We ran r2SCAN meta-GGA on Ta4Zn3 in P6/mmm and found that its volume is 15.9 A^3/atom.
We ran r2SCAN meta-GGA on TiNbAuGa in #47 and found that its nearest-neighbour bond length d(Nb–Ga) is 2.80 Å and its nearest-neighbour bond length d(Ti–Au) is 2.80 Å.
When C7H8CdN4O5S in #4 is calculated with HSE06 hybrid DFT, the computed smallest direct gap is 4.92 eV and the computed E_gap with SO coupling is 4.87 eV.
When MgScTiS4 in #74 is calculated with r2SCAN meta-GGA, the formation energy is -1.81 eV per atom.
When Tl2RhW3O12 in C2/m is calculated with HSE06 hybrid DFT, the largest sphere-integrated Rh moment magnitude is 0.54 μB.
When Ca4Ta2O9 in #165 is calculated with r2SCAN meta-GGA, the bulk modulus is 128 GPa.
When Ba4Pt9In13 in #187 is calculated with r2SCAN meta-GGA, the formation energy is -0.77 eV per atom.
When La4Co3C5 in #12 is calculated with r2SCAN meta-GGA, the N(E_F) is 0.49 per eV per atom.
When Co2SbAs in #59 is calculated with r2SCAN meta-GGA, the magnitude of C_Q(Sb) is 165 MHz, the highest-frequency Sb NQR line is 48.7 MHz, the V_zz(As) is -3.76 ×10²¹ V/m², the η_Q(As) is 0.86, the magnitude of C_Q(As) is 28.3 MHz and the highest-frequency As NQR line is 15.8 MHz.
We ran r2SCAN meta-GGA on Sc3Hf2In3 in #71 and found that its crystallographic density D_x is 7.75 g/cm³.
We ran r2SCAN meta-GGA on Sc4NCl5 in #12 and found that its imaginary part of the interband dielectric function at 0.5 eV is 0.58, its imaginary part of the interband dielectric function at 0.75 eV is 6.3, its imaginary part of the interband dielectric function at 1 eV is 10, its imaginary part of the interband dielectric function at 1.25 eV is 6.4, its imaginary part of the interband dielectric function at 1.5 eV is 8.9 and its imaginary part of the interband dielectric function at 2 eV is 8.8.
We ran r2SCAN+rVV10 on HgNO2 in #14 and found that its average partial charge on mercury by Bader partitioning is 0.62 e, its average partial charge on nitrogen by Bader partitioning is 0.53 e and its average partial charge on oxygen by Bader partitioning is -0.57 e.
We ran r2SCAN+U on NaPbMnO4 in #74 and found that its magnetization M is 0.00 μB/atom.
When C25H35NO4 in #1 is calculated with r2SCAN+rVV10, the nearest-neighbour bond length d(H–O) is 0.97 Å, the nearest-neighbour bond length d(C–H) is 1.08 Å, the nearest-neighbour bond length d(C–O) is 1.21 Å, the nearest-neighbour bond length d(C–N) is 1.33 Å and the NN C–C separation is 1.37 Å.
When K4(H3AsO4)(HSO4)2(SO4) in P-1 is calculated with r2SCAN meta-GGA, the V_zz(As) is -9.37 ×10²¹ V/m², the η_Q(As) is 0.52, the magnitude of C_Q(As) is 70.4 MHz and the highest-frequency As NQR line is 36.8 MHz.
When the 119Sn Mössbauer spectrum of Ni14PtSn in #38 is calculated with r2SCAN meta-GGA, the tin isomer shift referenced to SnO2 or CaSnO3 is 1.32 mm/s, the quadrupole splitting (QS) at the Sn site is -0.44 mm/s, the V_zz(Sn) is 4.86 ×10²¹ V/m² and the η_Q(Sn) is 0.72.